Calculated properties

At the harmonic transition-state theory on RPBE//rev-vdW-DF2 level, bond scission SiH3CH3* → SiH2CH3* + H* on Ru/Si-terminated CsCl-structure RuSi(110) bearing 6.2 coadsorbed CO per nm² (0.97 nm² cell) shows a log10 of the reverse reaction rate per site in s⁻¹ at unit coverages and 300 °C of 5.0 and a log10 of the reactive uptake coefficient at 300 °C, excluding site blocking by the layer of -10.4.
At the r²SCAN on HSE06 geometries level, a Ba-on-Hf substitution neighboring interstitial Cu in monoclinic hafnium oxide (charge +1, spin 1, about C1 symmetry, nucleus: Cu with 4 O at 1.90 to 1.93 Å and 2 Hf at 2.55 to 2.56 Å, part of the defect and with the most spin) (remark: not checked against measurements) shows a ⁶³Cu quadrupole coupling constant CQ of 9.55 MHz.
At the HSE06 hybrid DFT level, a Ru-on-Ti substitution in rutile titanium dioxide (space group P42/mnm, no. 136) (net spin 2 μB at charge +2 and 3 μB at charge +1) (remark: depends on the cell's size) shows a total mass-weighted distortion ΔQ (+2/+1) of 2.62 amu^½ Å and a largest atomic displacement between the +2 and +1 charge states of 0.12 angstrom.
According to rev-vdW-DF2, Hf substituting for one Si atom at a depth of 3.3 Å in Ni/Si-terminated NiSi(010) (axes b < a < c) (remark: this method missed its lab check on pure metals) has a substitution energy of Hf for Si relative to bulk Hf and bulk Si of 0.41 eV and a segregation energy E_seg with respect to the same type of site at a depth of 5.0 Å (negative if this site is favoured) of -0.38 eV.
According to LAK on r²SCAN geometries, an O atom (bonded to 3 In and 1 Zn; 3.04 Å from the defect) at an O vacancy with one H 2.8 Å away (charge -1; as H on metal; the missing O was bonded to 3 In; the metals nearest to the vacant site are In at 1.4 Å, Zn at 2.0 Å, Zn at 2.4 Å, In at 2.5 Å and Zn at 3.2 Å) in amorphous In-Zn oxide (In:Zn = 2:1) (remark: such values missed their lab check; a learned potential made the glass; the structure isn't a minimum in HSE06; it may ionize in a larger cell; metals trap two of the electrons, and in HSE06 such forms are almost never as stable as charge +1; the sign means little, as η is near 1) has a ¹⁷O C_Q of -2.87 MHz.
According to ωB97M-V//r²SCAN+rVV10, the ligand transfer F* + SiBr(CH3)3 → Br* + SiF(CH3)3, which hands Br to a top Li atom (originally bonded to 5 F) on (100) LiF surface (1.18 nm² cell) (remark: not checked against measurements) has an adsorption energy of the reactant in the initial state, negative when bound of -0.32 eV, an energy change from the separated reactants to the products as adsorbed, desorption not included of 0.25 eV and an energy change of reaction at infinite separation of reactants and products, using the lowest-energy form of the surface found of -0.13 eV.
At the r²SCAN+rVV10 level, the reaction InMe3 → InMe2* + Me* (dissociative adsorption) on Mo(110)-(2×1)-O surface (0.5 ML, threefold hollow sites) (1.12 nm² cell) (remark: not checked against measurements) shows a ΔE_ads before reaction (negative if bound) of -1.02 eV, a reaction energy with the separated reactants as the zero of energy, to the product of -1.99 eV and a reaction energy at the most stable site found, from separated reactants to product of -2.15 eV.
At the r²SCAN+rVV10 level, the band of the symmetric N-C stretch of CH2 bonded to C and N (mixed with the C-C stretch of CH3 bonded to C; rock of CH3 bonded to C; the higher in wavenumber of 2 such; one mode per cell) at the reacting site before the step O-SiH2(NEt2)* + H2O → O-SiH2(OH)* + HNEt2 (earlier: SiH2(NEt2)2 binds at O-H and loses NEt2 as HNEt2) on amorphous InGaZnO4 with 6.9 OH per nm² (1.2 nm² cell) (remark: one small patch, and a learned potential made the glass) shows a ⟨d⟩ of the stretching bonds of 1.472 angstrom, a Cartesian harmonic force constant k coupling the two atoms along their bond of 17.3 eV/Å² and a relative contribution of the named vibration to the band of 31 %.
At the DFT (PBEsol) level, the band of the Si-O stretch of O bonded to Hf and Si (one mode per cell) at the reacting site after the step O-H* + Hf(MeCp)2Me(OMe) → O-Hf(MeCp)2(OMe)* + CH4 on alpha-cristobalite SiO2 (101) surface carrying 4.9 × 10¹⁴ single silanols/cm² (1.6 nm² cell) (remark: another conformer than in r2SCAN+rVV10; the product may have lower forms) shows a ⟨d⟩ of the stretching bonds of 1.609 angstrom.
According to HSE06 hybrid DFT, an Al vacancy near the interface of Si3N4 on the polar faces of Al0.25Ga0.75N (5.8 Å into the Al0.25Ga0.75N from interface 1, the metal face, (0001), of Al0.25Ga0.75N against Si3N4, at a site bonded to 4 N) (remark: one site in one model; the defect moves or rebonds away from this site; this method missed its lab check) has a +3/0 trap level above the valence band edge of amorphous Si3N4 of 0.26 eV and a depth of the (+3/0) defect level below the conduction band edge of amorphous Si3N4 of 4.19 eV.
At the rev-vdW-DF2 level, an ordered monolayer of the carboxylic acid C19H38O2 (R-COOH → RCOO* + ½ H2, R = octadecyl) on bare β-Mo2N-type tetragonal W2N(001) (5.46 molecules per nm², 1 per cell) (remark: this kind of calculation missed its lab check; such changes were mostly too negative) shows a work function shift relative to the uncoated surface of -1.57 eV.
According to HSE06 hybrid DFT, Pca2₁ ZrO2 with 18.8% Ho on cation sites, compensated by vacancies on 4.69% of O sites (stress-free, one quasi-random Zr26Ho6O61 cell, single domain, axis 1 the long one and 3 along the polarization as counted from fluorite) (remark: not checked against measurements; the polar phase is strongly distorted; a more distorted form of the stress-free polar phase is lower) has a second-order elastic constant C11 of 298 GPa, a second-order elastic constant C22 of 377 GPa, a second-order elastic constant C33 of 381 GPa, a second-order elastic constant C23 of 126 GPa, a second-order elastic constant C13 of 92 GPa and a second-order elastic constant C12 of 117 GPa.